- aluminium nitride, complex formed by a C substitutional on N and a B substitutional on Al, charge +2, spin 1/2, about Cs symmetry, nucleus: Al with 3 N at 1.85 to 1.89 Å and 1 C at 2.33 Å, 2.33 Å from the atom with the most spin, mean of 2 alike: PBEsol on HSE06 geometries (remark: the isotropic part lacks core polarization) ²⁷Al isotropic hyperfine coupling constant 23.4 MHz, ²⁷Al dipolar hyperfine coupling b (A_∥ = a_iso + 2b) 7.12 MHz